CuScSb2S5 (Cmc21), Zr on Sc's site, in the growth that favours it most by r²SCAN+rVV10 with HSE06 band edges => formation energy with Fermi level at valence band top (charge +1) -0.65 eV, formation energy with Fermi level at valence band top (charge 0) 0.91 eV, formation energy with Fermi level at valence band top (charge -1) 2.49 eV
Y₂ZnS₄ (Pnma, orthorhombic), antisite Zn on the S sublattice (Zn_S), crystallographic site 8d, x/a = 0.17, y/b = 0.52, z/c = 0.25 by r²SCAN with HSE06 band edges (remark: further charges may be stable) => transition level above valence band (+4/+2) 1.22 eV, transition level below conduction band (+4/+2) 2.17 eV, transition level above valence band (+2/0) 2.45 eV, transition level below conduction band (+2/0) 0.93 eV, transition level above valence band (0/-1) 3.08 eV, transition level below conduction band (0/-1) 0.31 eV